Simulation summary

HSE predicts that the chalcopyrite silver gallium diselenide(110) surface (space group I$\bar{4}$2d) (8.4 Å film) has an electron affinity χ of 3.93 eV. HSE06@PBE gives the ordered Sn$_{0.5}$Ge$_{0.5}$O$_2$(100) surface (space group I$\bar{4}$m2) (3.9 Å film) an electron affinity χ of 4.97 eV. As measured, BN (cubic, F-43m) has an electron affinity of -0.3 eV. WC gives the (110) facet of BN (boron nitride) (space group F$\bar{4}$3m) (6.4 Å film) an electron affinity χ of 4.53 eV. When ZrO2 (phase not stated) is measured, the electron affinity is 2.5 eV. HSE06@PBE gives the anatase-type zirconium oxide(110) surface (4.2 Å film) an electron affinity χ of 1.81 eV. LDA predicts that the ordered Ge$_{0.5}$Si$_{0.5}$O$_2$(100) surface (space group P$\bar{4}$2$_1$m) (4.3 Å film) has an electron affinity χ of 5.95 eV. Experimentally, Si3N4 (amorphous) has an electron affinity of 2.1 eV. GGA-PBE gives the β-trisilicon tetranitride(0001) surface (4.4 Å film) an electron affinity χ of 4.62 eV. Experimentally, CuInSe2 (chalcopyrite, I-42d) has an electron affinity of 4.7 eV. PBE+D3(BJ) gives the (100) facet of CuInSe$_2$ (copper indium selenide) (space group Pmn2$_1$) (8.3 Å film) an electron affinity χ of 4.51 eV. PBE+D3(BJ) gives a 2D sheet of ordered InSe$_{0.5}$S$_{0.5}$ (space group R3m) (1 layer) (remark: doubtful) an electron affinity χ of 4.56 eV. HSE06@PBE gives a sheet of PbBrI (space group P3m1) (2 layers) (remark: doubtful) an electron affinity χ of 4.08 eV. As measured, SrO (Fm-3m) has an electron affinity of 1 eV. GGA-PBEsol predicts that the B1 strontia(110) surface (3.6 Å film) has an electron affinity χ of 1.28 eV. r²SCAN gives the (110) surface of zinc-blende CuCl (space group F-43m) (5.6 Å film) an electron affinity χ of 3.72 eV. r²SCAN predicts that the (010) facet of TiSiO$_4$ (titanium orthosilicate) (space group Cmmm) (9.4 Å film) has an electron affinity χ of 6.67 eV. RPBE gives the Sn$_2$GeSiO$_8$(100) surface (space group Cmm2) (9.6 Å film) an electron affinity χ of 6.30 eV. HSE06+D4 gives the ordered AlP$_{0.5}$As$_{0.5}$(010) surface (space group Cm) (4.0 Å film) an electron affinity χ of 3.52 eV. vdW-DF-C09 predicts that the InAlSbAs(11$\bar{2}$0) surface (space group P3m1) (6.6 Å film) has an electron affinity χ of 4.28 eV. LDA gives the ordered Sc$_{0.5}$Ga$_{0.5}$N(11$\bar{2}$0) surface (space group P3m1) (6.8 Å film) an electron affinity χ of 2.84 eV.